First-principles data

crystal, system, functional, R_Hf–Ge [Å], distance between the central Hf atom and a coordinating Cl atom [Å], θ_Cl-Hf-Cl [degrees], Cl–Hf–Ge valence angle [degrees]
gaseous Hf(GeH3)Cl3, name: trichloro(germyl)hafnium, ωB97X-D3(BJ), 2.701, 2.313, 114, 104